Computed values

Within rev-vdW-DF2//r2SCAN+rVV10, the reaction H* + H* → H2(g) (recombinative desorption) at neighbouring atoms of two dimers in one row (Si-H and Si-H) on otherwise clean Si(001)-2×1, with one P atom in the nearest like top site that isn't bonded to the site (2.36 nm² cell) (remark: not checked against measurements; a bare dimer is flat rather than buckled in some state) is found to have an E_rxn to fully separated products of 1.60 eV and a ΔE_rxn (adsorbed products, before desorption) of 1.96 eV. The reaction Ge2H6(g) → GeH3* + GeH3* (dissociative adsorption; GeH3 goes to the Si atom and GeH3 to the Ge atom) at two bonded surface atoms (bare Si and bare Ge) on Si(110) with H termination away from the reaction site (1.25 nm² cell) was studied in HSE06-D3(BJ)//r2SCAN+rVV10 with a ωB97M-V cluster correction (remark: not checked against measurements; other bonds change too; the product isn't quite the equation's), where its energy of the product relative to the separated reactants equals -1.04 eV.